When the reaction Sc* + 3 CH3OH(g) → Sc vacancy holding 3 H + Sc(OCH3)3(g) at a top Sc atom (originally bonded to 5 O) on bare bixbyite Sc2O3(111) (1.67 nm² cell) is calculated with rev-vdW-DF2//r²SCAN+rVV10 (remark: r2SCAN+rVV10 missed its lab check on which materials etch), the energy of the overall reaction per atom removed is 1.25 eV.

When the reaction Cu(P(CH3)3)(acac)* → Cu(acac)* + P(CH3)3* on Al-terminated θ-CuAl2(001) precovered with 5.5 CH3 per nm² (1.83 nm² cell, acac: acetylacetonate) is calculated with r²SCAN+rVV10//rev-vdW-DF2 (remark: the same calculation in rev-vdW-DF2 missed its lab check on clean surfaces' barriers; the saddle has no imaginary mode on a rigid slab; the surface itself rearranges; the layer rearranges into a higher form than its reference, and a lower one may exist; the clean surface was searched harder than the layer; the clean surface's value is doubtful; further bonds break past the saddle), the coverage-induced shift of the transition-state energy from its clean-surface value, both relative to the gas phase is 1.22 eV.

We ran r2SCAN meta-GGA on the fluorine interstitial in bixbyite In2O3 (charge 0, C1 symmetry, atom: the defect's F, with 3 In and 3 O as neighbours) and found that its single-atom spring constant k_max along the stiffest direction with all other atoms clamped is 16.2 eV/Å², its self-force constant along the middle principal axis with the rest of the lattice frozen is 5.28 eV/Å² and its minimum principal value of the onsite force-constant tensor Φii (all other atoms clamped) is 1.97 eV/Å².

When the platinum interstitial in GaAl3P4 [#215] (ordered alloy) is calculated with r2SCAN meta-GGA, the distance between Pt and its nearest neighbor P in the +2 charge state is 2.17 Å and the distance between Pt and its nearest neighbor P in the +1 charge state is 2.25 Å.

We ran LAK on r²SCAN geometries on a Ga atom (bonded to 5 O; 3.50 Å from the defect) at an O vacancy holding one H (charge -1; as H on metal; the missing O was bonded to 2 Ga and 2 Zn; nearest metals Ga at 1.6 Å, Ga at 2.1 Å, Zn at 2.4 Å, Zn at 3.3 Å and Zn at 3.4 Å) in amorphous Ga-Zn oxide (Ga:Zn = 2:1) (remark: such values missed their lab check; a learned potential made the glass; metals trap two of the electrons; includes a lasting rearrangement of the glass; the sign means little, as η is near 1) and found that its ⁷¹Ga quadrupolar coupling constant C_Q is -11.5 MHz.

We ran HISS on a complex of germanium at a substitutional site and tellurium at a substitutional site in c-Si (overall spin moment 1 μB when the defect charge is +1, 0 μB when it is 0) (remark: depends on the cell's size) and found that its ΔQ in the one-dimensional configuration coordinate diagram (+1/0) is 0.38 amu^½ Å and its largest single-atom relaxation between charge states +1 and 0 is 0.03 Å.

When HfS2 (P-3m1) with P on 5.56% of the S sites (1.7×10²¹ cm⁻³) (layered bulk, periodic dopants (q = 0), undoped r2SCAN+rVV10 cell, w/o SOC) is calculated with HSE06 on r²SCAN+rVV10 geometries (remark: not checked against measurements), the magnetic moment per impurity atom is 1 μ_B, the on-site magnetic moment of phosphorus is 0.31 μ_B and the local magnetic moment on the neighbors of P is 0.05 μ_B.

We ran r²SCAN+rVV10//rev-vdW-DF2 on the surface step Al(C2H5)* + H* → Al* + C2H6* on the Al/Ru-terminated RuAl(110) surface (remark: the same calculation in rev-vdW-DF2 missed its lab check; the slab's lower magnetic state isn't used) and found that its activation barrier with respect to the separately adsorbed reactants is 1.80 eV.

When a Zn atom (bonded to 4 O; 3.13 Å from the defect) at an O vacancy holding one H (charge -1; as H on metal; the missing O was bonded to 4 Zn; nearest metals Zn at 1.9 Å, Zn at 1.9 Å, Zn at 2.0 Å, Zn at 2.5 Å and In at 3.0 Å) in indium zinc oxide (amorphous, 1 In per 5 Zn) is calculated with LAK on r²SCAN geometries (remark: such values missed their lab check; a learned potential made the glass; it may ionize in a larger cell; metals trap two of the electrons, and in HSE06 such forms are almost never as stable as charge +1), the ⁶⁷Zn quadrupolar coupling constant C_Q is 17.7 MHz.

When AsH3 adsorbed on α-cristobalite SiO2(101) with 4.9 F per nm² (coverage 0.61 per nm², intact) is calculated with r²SCAN+rVV10 (remark: not checked against measurements), the electronic adsorption energy ΔE_ads, exothermic negative is -0.24 eV.

When Pd replacing Ta at the peak of the γ-surface path for a 1/2[1-11] displacement on (110) in Ta [#229] is calculated with r2SCAN meta-GGA (remark: not checked against measurements), the E_seg at the site nearest the fault plane, negative for binding is 0.094 eV, the E_seg at the most stable site near the fault, negative for binding is 0.033 eV and the change in fault energy per 1% of sites, estimated for a dilute random solid solution is 10.4 mJ/m².

When the reaction Mn(C2H5)2* → Mn vacancy + Mn(C2H5)2(g) at a top Mn atom (originally bonded to 5 Cl) on MnCl2(10-14) facet (1.58 nm^2 surface supercell) is calculated with rev-vdW-DF2//r²SCAN+rVV10 (remark: not checked against measurements; a state may be metastable), the desorption energy (E_des) of the etch product is 1.68 eV.

When an O atom (neighbours Ga at 1.87 Å (which has 4 O), Ga at 1.89 Å (4 O), Ga at 1.91 Å (4 O)) in gallium zinc oxide (amorphous, 5 Ga per 1 Zn) (quenched sample no. 6, free of defects, convolved with a 1 eV broadening function, energies calibrated on the observed peak of ZnO) is calculated with r²SCAN with half a core hole (remark: such values missed their lab check; a learned potential made the glass), the oxygen K-edge photoabsorption onset (defined by σ reaching 0.25 Mb) is 533.38 eV, the E_centroid (O K-edge XAS, 528–548 eV) is 539.23 eV, the X-ray absorption peak energy Ep (O K edge, 1st of 2 peaks) is 537.7 eV and the O K-edge absorption peak energy (2nd of 2 peaks) is 541.6 eV.

We ran DFT (PBEsol) on a perovskite BaZrO3 supercell of 8 formula units with 1 Ba replaced by Bi and another 1 by Li (lowest in energy of the arrangements tried, relaxed to σij = 0, P4mm space group) (remark: not checked against measurements) and found that its lowest Γ-point optical phonon frequency (40-atom cell, no LO-TO splitting) is 38 cm-1 and its highest long-wavelength optical phonon frequency (40-atom cell, no longitudinal-transverse splitting) is 790 cm-1.

When the tungsten interstitial in α-Al2O3 (overall spin moment 0 μB when the defect charge is +4, 1 μB when it is +3) is calculated with DD-r²SCAN (remark: the same atoms are lower as another defect; a lower electronic state was found; one charge is never the lowest (negative U); the spin is unsure; it has rearranged away from the named sites; such values missed their lab check), the emission FWHM at 0 K for electron capture in charge state +4 is 0.61 eV and the emission FWHM at 0 K for hole capture in charge state +3 is 0.64 eV.

When the gas-phase abstraction Ir(acac)3 + OH → Ir(CH3C(O)CHC(CH2)O)(acac)2 + H2O (acac: acetylacetonate) is calculated with r²SCAN-D4//ωB97X-D3(BJ) (remark: the same calculation in ωB97M-V missed its lab check on activation energies), the activation enthalpy ΔH‡ at 298 K for the doublet pathway from isolated reactants is -40.5 kJ/mol.

When an added S atom (bonded to 3 O at 1.50 to 1.60 Å; 0.3 Å into the amorphous InGa3Zn2O8 from the interface) at an O vacancy with added S (charge +6; 0.3 Å into the amorphous InGa3Zn2O8 from the interface) in a stack of a-Al2O3 on a-InGa3Zn2O8 is calculated with PBEsol ΔSCF on HSE06 geometries (remark: atoms' shifts narrowly missed their lab check; one small model of the interface; includes a wider rearrangement of the stack; an unsure alignment; atoms move off their sites; the passivant doesn't stay bonded at the defect), the S 2p3/2 core-level binding energy referenced to the a-InGa3Zn2O8 VBM (calibrated against one experimental line) is 166.18 eV.

We ran r²SCAN on HSE06 geometries on a complex of silicon replacing hafnium and tungsten replacing hafnium in HfZrO4 [#7] (polar orthorhombic phase, Hf and Zr in alternate (001) planes, charge 0, spin 1, about C1 symmetry, nucleus: O with 1 W at 1.97 Å and 2 Zr at 2.01 to 2.11 Å, 1.97 Å from the atom with the most spin) (remark: in a test radical the isotropic part was over 25% off the all-electron value) and found that its ¹⁷O A_iso is -1.42 MHz and its anisotropic ¹⁷O hyperfine coupling constant b (A∥ = a + 2b) is -2.62 MHz.

We ran HSE06 hybrid DFT on a complex of beryllium replacing gallium and cadmium replacing gallium in wurtzite GaN [#186] (charge-state-specific ground-state geometry) (remark: the pair may not be bound; not checked against measurements) and found that its ε(-1/-2) − E_VBM at ΔV/V = -1.5% (hydrostatic) is 1.246 eV, its ε(-1/-2) − E_VBM at ΔV/V = +1.5% (hydrostatic) is 1.219 eV, its (-1/-2) charge transition level above the VBM at -2% biaxial strain in the (001) plane is 1.246 eV, its (-1/-2) charge transition level above the VBM at +2% biaxial strain in the (001) plane is 1.093 eV, its ε(-1/-2) − E_VBM for the lowest-energy orientation under [100] uniaxial stress at -1% strain is 1.205 eV and its ε(-1/-2) − E_VBM for the lowest-energy orientation under [100] uniaxial stress at +1% strain is 1.210 eV.

We ran HSE06 + one-dimensional multiphonon theory on Cr on La's site in hexagonal La2O3 [P-3m1] (net spin 3 μB at charge 0 and 4 μB at charge -1) (remark: the carrier changes its orbital on the way; one vibration describes it poorly; from an extrapolated curve; depends on where the coupling is taken; such values missed their lab check badly, and real capture can be far faster) and found that its direct MPE electron capture cross section at room temperature (initial charge 0) is 4.4e-16 cm², its direct MPE electron capture cross section at 150 K (initial charge 0) is 3.6e-16 cm², its direct MPE electron capture cross section at 450 K (initial charge 0) is 5.4e-16 cm², its direct multiphonon rate coefficient for electron capture at room temperature into the defect with initial charge q = 0 is 5e-09 cm³/s and its activation energy of the electron capture cross-section near 300 K, charge state 0 is 0.01 eV.

We ran DFT (PBEsol) on tetragonal (P42/nmc) Hf0.5Zr0.5O2 with Ba on 6.25% of the cation sites and W on 6.25% of the cation sites (stress-free, one quasi-random Hf14Zr14Ba2W2O64 cell) (remark: not checked against measurements; the tetragonal cell is distorted, and is tetragonal only on average) and found that its shortest cell edge in the pseudocubic setting is 5.126 Å, its median of the three pseudocubic lattice parameters is 5.149 Å and its longest pseudocubic axis is 5.202 Å.

We ran PBEsol + Landauer transport on (101)-twinned MnP-type NiSi with Si replaced by Co at the twin boundary (areal solute density 1.98 atoms/nm²) (remark: the same calculation in r2SCAN missed its lab check on pure metals' clean boundaries; a lower structure may exist; what a magnetic solute adds depends strongly on the functional; may not be converged) and found that its spin-resolved specific resistance (spin up) is 5.25 fΩ m² and its spin-resolved specific resistance (spin down) is 6.28 fΩ m².

When an O atom (bonded to 1 H at 1.01 Å, 1 Al at 1.84 Å and 1 Hf at 2.09 Å; bonded to the added H; 0.4 Å into the amorphous HfO2 from the interface) at interstitial H (charge +1; 0.6 Å into the amorphous HfO2 from the interface) in a stack of a-HfO2 on a-Al2O3 is calculated with r²SCAN ΔSCF on HSE06 geometries (remark: atoms' shifts narrowly missed their lab check; one small model of the interface; includes a wider rearrangement of the stack), the O 1s CLS vs. mean BE inside defect-free a-HfO2 is 2.15 eV.

We ran r²SCAN+rVV10 on HfO2 (Pca2₁) doped with Ti at 6.25% of the cation sublattice (film orientation (001), biaxial strain +1%, one Hf30Ti2O64 SQS, switching path: uniform, via Pbcm, oxygen through the cation planes) (remark: this method missed its lab check; real films switch at far lower fields) and found that its Ec,int from the path's maximum slope, forward direction is 16.5 MV/cm and its backward intrinsic coercive field (maximum-slope estimate from the switching path) is 16.5 MV/cm.